Computed values

At the DFT (LDA) level, Rb2TiBr4Cl2 (I4/mmm) (remark: doubtful: it includes the strain energy of another functional's geometry) shows an alloy formation enthalpy from the Fm3̄m parent compounds Rb₂TiBr₆ and Rb₂TiCl₆ of 3.076 meV atom⁻¹.